compound; symmetry; case; functional; theoretical energy band gap [eV]
CdInAsS; R3m, no. 160; +0.75% uniaxial deformation along [0001]; B3PW91; 1.03
In3S2; R-3m; on the lattice of Sc3S2; r²SCAN; 0.00